Calculated properties

| Formula | Symmetry | Functional | Volume [Å³ per atom] |
|---|---|---|---|
| tetragonal Y2Pd | I4/mmm | r2SCAN meta-GGA | 25.3 |